First-principles data

[r²SCAN+rVV10] CdCl2/SnSb2Te4 vdW heterojunction: binding energy per unit area = 10.5 meV/Å², interlayer distance = 3.60 Å, interface dipole = -0.0380 eV
[r²SCAN+rVV10 with HSE06 band edges] WSeS/MoSeS vdW heterojunction (remark: this method failed a lab check: barrier for holes): valence band offset (MoSeS relative to WSeS) = -0.381 eV
[r²SCAN+rVV10] tetragonal CdSnP2(110)/cubic BaZrO3(110) stack: ideal work of separation (W_sep) = 1.21 J m⁻², shortest distance across the interface = 2.07 Å, interface dipole = 1.17 eV
[r²SCAN+rVV10] cubic TaN(100)/rhombohedral Al2O3(01-12) stack (remark: this method failed a lab check: work of separation): ideal work of separation (W_sep) = 1.41 J m⁻²
[r²SCAN+rVV10 with HSE06 band edges] rhombohedral Bi3Se4(0001)/tetragonal TeO2(101) interface (remark: this method failed a lab check: a barrier's change between two metals on one substrate): n-type barrier height = 1.84 eV, p-type barrier height = 2.28 eV
[r²SCAN+rVV10] face-centered cubic Ag(110)/orthorhombic BiInO3(100) stack (remark: this method failed a lab check: work of separation): ideal work of separation (W_sep) = 0.967 J m⁻²
[r²SCAN+rVV10] AlInTe3 (Cc, No. 9): shear modulus = 16 GPa, modulus of elasticity in tension = 39 GPa
[r²SCAN+rVV10 with HSE06 band edges] cubic LaMg2(110)/rhombohedral RbTbS2(10-14) interface (remark: this method failed a lab check: a barrier's change between two metals on one substrate; 4f levels left out): n-type barrier height = 0.380 eV, p-type barrier height = 2.75 eV
[r²SCAN] ZrHfC (C2/m, No. 12): volume = 16.8 A^3/atom
[r²SCAN] MgZrO3 (magnesium zirconate) (R3c, No. 161), (10-14) slab: surface energy per unit area = 1.75 J m⁻²
[r²SCAN+rVV10 with HSE06 band edges] fcc Cu(111)/cubic BaZrO3(100) interface (remark: this method failed a lab check: a barrier's change between two metals on one substrate): n-type barrier height = 1.46 eV, p-type barrier height = 3.21 eV
[r²SCAN+rVV10 with HSE06 band edges] tetragonal Mo2N(001)/L-Mg2NF(001) interface (remark: this method failed a lab check: a barrier's change between two metals on one substrate): n-type barrier height = 0.714 eV, p-type barrier height = 2.96 eV
[r²SCAN+rVV10] Pmmn Cu3Sn(100) on I-42m Cu2CdSiTe4(110): shortest distance across the interface = 2.34 Å, interface dipole = -0.155 eV
[r²SCAN+rVV10] rhombohedral Ba3As2O8(01-12)/tetragonal CuGaS2(101) stack: ideal work of separation (W_sep) = 0.802 J m⁻², shortest distance across the interface = 1.87 Å, interface dipole = -1.67 eV
[r²SCAN+rVV10] hexagonal Hf5Al3N(10-10)/hexagonal Cr2AlC(0001) stack: ideal work of separation (W_sep) = 4.34 J m⁻², shortest distance across the interface = 2.33 Å, contact potential difference V_CPD = -0.0237 eV
[r²SCAN+rVV10 with HSE06 band edges] I4/mcm Mo5Si3(110) on P41212 TeO2(110) (remark: this method failed a lab check: a barrier's change between two metals on one substrate): n-type barrier height = 1.55 eV, p-type barrier height = 2.58 eV
[r²SCAN+rVV10] Cr(110) on CaF2(110) (fluorite structure) (remark: this method failed a lab check: a work of adhesion's change between two substrates): separation work = 0.720 J m⁻², interfacial work of adhesion (bounded above by 2γ of the metal) = 0.725 J m⁻², contact angle = 140 °
[r²SCAN+rVV10] tetragonal TiGa3(001)/hexagonal WC(10-11) stack: ideal work of separation (W_sep) = 4.42 J m⁻², shortest distance across the interface = 2.19 Å, contact potential difference V_CPD = 0.181 eV
[r²SCAN+rVV10] Fm-3m Ag(110) on P-4m2 InGaP2(100) [zincblende (110)]: shortest distance across the interface = 2.49 Å, interface dipole = -0.502 eV
[r²SCAN+rVV10] P-4m2 CdZnTe2(100) [zincblende (110)] on F-43m AlAs(110): ideal work of separation (W_sep) = 0.522 J m⁻², shortest distance across the interface = 2.44 Å, interface dipole = 0.0771 eV
[r²SCAN+rVV10] two-layer ZrTe5 (remark: this method failed a lab check: work of separation): work of adhesion (Wad) = 0.256 J m⁻²
[r²SCAN+rVV10 with HSE06 band edges] P4/nmm LiOH(001) on Amm2 BaTiO3(100): valence band offset (LiOH relative to BaTiO3) = -0.487 eV, conduction band offset (LiOH relative to BaTiO3) = 2.18 eV
[r²SCAN+rVV10] SiO2(110) (rutile type)–Sb(0001) interface (remark: this method failed a lab check: a work of adhesion's change between two substrates): separation work = 0.290 J m⁻², interfacial work of adhesion (bounded above by 2γ of the metal) = 0.295 J m⁻², contact angle = 91.1 °
[HSE06 with r²SCAN's spin-orbit shift] BiTeCl/HfSeS vdW heterojunction: calculated energy gap of HfSeS = 1.41 eV, calculated energy gap of BiTeCl = 1.54 eV
[r²SCAN+rVV10] hexagonal ZrNi3(10-10)/rhombohedral SrCN2(01-12) stack: shortest distance across the interface = 2.13 Å, interface dipole = 1.51 eV
[PBEsol] TbMnSi2 (Cmcm), partner: Al(001), face: (0 1 0): work of adhesion to Al(001) (PBEsol) = 1.75 J m⁻²
[r²SCAN] InGaTe3 (Cc): density ρ = 5.44 g/cm³, ΔE vs. competing phases = 3 meV per atom, cohesive energy Ec = 2.84 eV/atom
[r²SCAN with HSE06 band edges] Be3Hf on amorphous Al2O3 (remark: a learned potential made the glass; doubtful): p-type barrier height = 4.63 eV
[r²SCAN] Sn2Sr3Li2 (Immm, No. 71): density ρ = 3.49 g/cm³, ΔE vs. competing phases = 222 meV per atom, cohesive energy Ec = 2.57 eV/atom, Fermi-level density of states = 0.77 per eV per atom
[r²SCAN+rVV10] PbI2/In2Se3-up vdW heterojunction: binding energy per unit area = 10.1 meV/Å², interlayer distance = 3.59 Å, interface dipole = -0.103 eV
[r²SCAN+rVV10] monolayer SnS/TiSe2: unrelaxed interfacial cleavage energy = 0.341 J m⁻², interlayer distance = 3.17 Å, contact work function = 5.51 eV, vacuum level shift on adding the 2D layer = -0.614 eV
[r²SCAN+rVV10] hexagonal Pt2Ge(10-11)/fcc Cu(111) stack, fit 2: ideal work of separation (W_sep) = 3.01 J m⁻², shortest distance across the interface = 2.47 Å, contact potential difference V_CPD = 0.240 eV